Simulation summary

Mg-Ag-Sn compound Mg4Ag15Sn (space group P4/mmm)
functional: DFT (r2SCAN)
V/N: 18 A^3/atom

potassium lead iron chloride KPbFe2Cl8 (space group P1)
functional: r2SCAN+U+rVV10
V/N: 28 A^3/atom

gallium rhodium oxide GaRh2O6 (space group P42/mnm)
functional: DFT (r2SCAN)
V/N: 10 A^3/atom

strontium palladium bromide SrPdBr5 (space group C2/c)
functional: r2SCAN+rVV10
V/N: 31 A^3/atom

magnesium cobalt vanadium oxide Mg30CoVO32 (space group P4/mmm)
functional: r2SCAN+U
V/N: 9 A^3/atom

Mn-Al compound Mn2Al13 (space group P-1)
functional: DFT (r2SCAN)
V/N: 16 A^3/atom

potassium sodium magnesium bromide K3Na3MgBr8 (space group R-3m)
functional: r2SCAN+rVV10
V/N: 31 A^3/atom

radium americium tantalum oxide Ra2AmTaO6 (space group I4/m)
functional: DFT (r2SCAN)
V/N: 16 A^3/atom